Formula; Case; Theory; Remark; Result
(2×1) reconstruction of clean Si(001); "reaction B(CH3)3(g) → B(CH3)2* + CH3* (dissociative adsorption; the two halves go to the two atoms of one dimer) at whichever two nearby dimer atoms give the lowest path (bare Si and bare Si), calculated in a cell of 2.36 square nanometers"; r²SCAN+rVV10; its k-points omit Γ, so the gap may be too wide; "position of the slab's highest filled level on the vacuum scale prior to the reaction step -5.35 eV; vacuum-aligned lowest empty level of the slab before the surface reaction -4.77 eV"
(10-10) surface of AlN, otherwise clean; "reaction AlCl3(g) + NH2* → NH(AlCl2)* + HCl(g) (exchange with a surface group; the two bonds swap partners) at a surface Al atom, with H bound to one N next to the site, in a cell of 1.23 nm²"; r²SCAN+rVV10; its k-points omit Γ, so the gap may be too wide; "position of the slab's highest filled level on the vacuum scale prior to the reaction step -5.49 eV; vacuum-aligned lowest empty level of the slab before the surface reaction -2.35 eV; energy of the slab's highest occupied state with respect to vacuum after reaction and desorption of any gaseous byproduct -5.88 eV; slab ε_LUMO referenced to the vacuum level (after the step, any evolved gas removed) -2.60 eV"
(100) germanium with a 2×1 dimer reconstruction and every dimer atom singly H-terminated; etch step (*Ge)2(*GeH)GeH + NF2(g) → (*Ge)2(*GeH)Ge• + NHF2(g) (NF2• taking H), computational cell spanning 1.28 nm² in the surface plane; r²SCAN+rVV10; its k-points omit Γ, so the gap may be too wide; "vacuum-referenced highest occupied eigenvalue of the slab prior to the step -4.92 eV; LUMO level of the slab before the etch step (E_vac = 0) -3.54 eV; slab HOMO energy vs. vacuum after reaction, with any gas-phase product removed -4.94 eV"
α-cristobalite SiO2(101) with 4.9 single silanols per nm²; "reaction B-O-H* + AlMe3 → B-O-AlMe2* + CH4 (next cycle's ligand exchange; following O-H* + BCl3 → O-BCl2* + HCl and then O-BCl2* + H2O → O-BCl(OH)* + HCl and then O-BCl(OH)* + H2O → O-B(OH)2* + HCl; the grafted B is bonded to one O of the surface), 1.63 nm² cell"; r²SCAN+rVV10; -; "position of the slab's highest filled level on the vacuum scale prior to the reaction step -8.05 eV; vacuum-aligned lowest empty level of the slab before the surface reaction -1.42 eV; Δμ⊥ per cell (TS minus unreacted surface, positive toward vacuum) -0.14 e Å"
(0001) face of β-Si3N4 bearing 6.0 NH2 and 6.0 NH per 100 Å²; reaction N-H* + W(NtBu)2(NMe2)2 → N-W(NtBu)(NHtBu)(NMe2)2* (addition across a double bond), calculated in a cell of 1.50 square nanometers; r²SCAN+rVV10; -; "position of the slab's highest filled level on the vacuum scale prior to the reaction step -4.24 eV; vacuum-aligned lowest empty level of the slab before the surface reaction -0.54 eV; Δμ⊥ per cell (TS minus unreacted surface, positive toward vacuum) 0.15 e Å"
Si0.5Ge0.5(100), with OH on each dimer's Si and H on its Ge, on alternate sides of the row; etch step (*GeH)(*Si)2Si(OH) + HF(g) + H2O(g) → (*Si)2SiF(OH) + *GeH2 + H2O(g) (HF breaking the Si-Ge dimer bond, with H2O as the proton's relay), at the Si that starts bonded to O at 1.66, Si at 2.35, Si at 2.36 and Ge at 2.47 Å, whose 2.47 Å bond breaks, 1.22 nm² cell; r²SCAN+rVV10; "its k-points omit Γ, so the gap may be too wide; one random arrangement of the alloy"; "vacuum-referenced highest occupied eigenvalue of the slab prior to the step -4.72 eV; LUMO level of the slab before the etch step (E_vac = 0) -3.23 eV; slab HOMO energy vs. vacuum after reaction, with any gas-phase product removed -4.84 eV; position of the slab's lowest empty electronic level after the step and loss of any gaseous product (vacuum level set to zero) -3.27 eV"
hydroxylated m-HfO2(-111) surface with 2.3 nm⁻² terminal and 2.3 nm⁻² bridging OH; reaction O-H* + BCl3 → O-BCl2* + HCl (first ligand exchange), calculated in a cell of 1.31 square nanometers; r²SCAN+rVV10; -; "position of the slab's highest filled level on the vacuum scale prior to the reaction step -7.02 eV; vacuum-aligned lowest empty level of the slab before the surface reaction -2.18 eV; energy of the slab's highest occupied state with respect to vacuum after reaction and desorption of any gaseous byproduct -7.27 eV; slab ε_LUMO referenced to the vacuum level (after the step, any evolved gas removed) -2.46 eV"
(OH + H)/GaN(10-10) (1 OH per top Ga site, 1 H per top N site); etch step *NH + HF(g) → F (on 1 Ga) + *NH-H (HF splitting its H-F bond), computational cell spanning 0.99 nm² in the surface plane; r²SCAN+rVV10; -; "vacuum-referenced highest occupied eigenvalue of the slab prior to the step -6.52 eV; LUMO level of the slab before the etch step (E_vac = 0) -3.64 eV; Δμ⊥ per cell (initial surface → TS, outward positive) -0.14 e Å"
hydroxylated Al2O3(0001) of the α phase, with 15.3 bridging OH groups per nm²; "reaction O-Al(iBu)2* + H2O → O-Al(iBu)(OH)* + isobutane (co-reactant's ligand exchange; following O-H* + Al(iBu)3 → O-Al(iBu)2* + isobutane; the grafted Al is bonded to one O and one OH of the surface), calculated in a cell of 1.37 square nanometers"; r²SCAN+rVV10; -; "position of the slab's highest filled level on the vacuum scale prior to the reaction step -5.14 eV; vacuum-aligned lowest empty level of the slab before the surface reaction -1.17 eV; Δμ⊥ per cell (TS minus unreacted surface, positive toward vacuum) 0.11 e Å"
GaAs(110) (clean surface); "etch step *AsH2 + *AsH → *As + AsH3(g) (AsH3 forming from AsH2 and a neighbouring AsH; once the site has reacted with 3 HBr), computational cell spanning 1.35 nm² in the surface plane"; r²SCAN+rVV10; "its k-points omit Γ, so the gap may be too wide; the initial surface may have a lower form"; "vacuum-referenced highest occupied eigenvalue of the slab prior to the step -6.05 eV; LUMO level of the slab before the etch step (E_vac = 0) -4.30 eV"
pristine amorphous InGaZnO4; reaction SiCl4 → SiCl3* + Cl* (dissociative adsorption), calculated in a cell of 1.16 square nanometers; r²SCAN+rVV10; one patch of a glass that a learned potential made; "position of the slab's highest filled level on the vacuum scale prior to the reaction step -7.24 eV; vacuum-aligned lowest empty level of the slab before the surface reaction -5.32 eV; Δμ⊥ of the cell (outward), products adsorbed relative to the surface before the step 0.01 e Å"
a-Si2N2O (1.7 NH2 nm⁻², 3.4 OH nm⁻², 3.4 NH nm⁻²); etch step (*N)(*O)2Si(NH2) + H2O(g) → (*N)(*O)Si(NH2)(OH) + *OH (H2O breaking the Si-O back bond), site: Si, initial bonds: O 1.63 Å, O 1.64 Å, N 1.71 Å, N 1.72 Å, bond broken: 1.63 Å, cell area: 1.18 nm²; r²SCAN+rVV10; "one patch of a glass that a learned potential made; one site of one small amorphous model; the surface is metastable, as it has a lower form"; "vacuum-referenced highest occupied eigenvalue of the slab prior to the step -5.58 eV; LUMO level of the slab before the etch step (E_vac = 0) -1.14 eV"
hydroxylated m-ZrO2(-111) surface with 4.5 nm⁻² of bridging OH; reaction O-H* + AlEt3 → O-AlEt2* + C2H6 (first ligand exchange), calculated in a cell of 1.33 square nanometers; r²SCAN+rVV10; -; "position of the slab's highest filled level on the vacuum scale prior to the reaction step -6.53 eV; vacuum-aligned lowest empty level of the slab before the surface reaction -2.10 eV; Δμ⊥ per cell (TS minus unreacted surface, positive toward vacuum) -0.31 e Å"
Cu2O(111) (clean surface); etch step SOCl2(g) → Cl (on 1 Cu) + SOCl (on 3 Cu), with the surface's Cu-Cu and Cu-Cu formed, and Cu-Cu, Cu-Cu, Cu-Cu and Cu-Cu parted (SOCl2 breaking its S-Cl bond), computational cell spanning 1.24 nm² in the surface plane; r²SCAN+rVV10; the surface is metastable, as it has a lower form; "vacuum-referenced highest occupied eigenvalue of the slab prior to the step -5.19 eV; LUMO level of the slab before the etch step (E_vac = 0) -4.31 eV; shift in the cell's outward dipole moment in the adsorbed-product state, referenced to the surface before the step -0.26 e Å"
amorphous Ta2O5 with 4.7 OH per nm²; etch step HBr(g) → Br (held as an anion, near the surface but with no covalent bond to it) + H (on 1 O) (HBr splitting its H-Br bond, starting over Ta and O), 1.27 nm² cell; r²SCAN+rVV10; "one patch of a glass that a learned potential made; the surface is metastable, as it has a lower form"; "vacuum-referenced highest occupied eigenvalue of the slab prior to the step -6.64 eV; LUMO level of the slab before the etch step (E_vac = 0) -2.91 eV; shift in the cell's outward dipole moment in the adsorbed-product state, referenced to the surface before the step -0.70 e Å"
AlN(0001) covered with H; neutral As atom on N's site, H on three of every four top atoms, 1.00 nm² cell; r²SCAN+rVV10; "includes a rearrangement of the surface; its k-points omit Γ, so the gap may be too wide"; "slab HOMO level with As in the first subsurface atomic layer, relative to vacuum -7.60 eV; lowest empty level of the slab with As in the second atomic layer, with respect to the vacuum level -4.58 eV; highest occupied level of the slab (with As in the fourth atomic layer, relative to vacuum) -8.00 eV; lowest unoccupied level of the slab (with As in the fourth atomic layer, relative to vacuum) -4.37 eV"